DFT results

We ran perturbation theory (r2SCAN) on cubic Sn$_3$As$_4$ in P$\bar{4}$3m (temperature: 900, bands: hse06, carriers: holes, doping: 19) and found that its electronic permittivity, as AMSET was given it is 14.9.
We ran perturbation theory (r2SCAN) on tetragonal RbBaYWO$_6$ in P4$_2$/mmc and found that its electronic permittivity, as AMSET was given it is 4.3.
When tetragonal Sr$_4$Bi$_2$Te in I$\bar{4}$2d (temperature: 600, bands: hse06, carriers: electrons, doping: 19) is calculated with perturbation theory (r2SCAN), the electronic permittivity, as AMSET was given it is 8.6.
When Se2S in C2 (temperature: 600, bands: hse06, carriers: holes, doping: 19) is calculated with perturbation theory (r2SCAN), the electronic permittivity, as AMSET was given it is 8.2.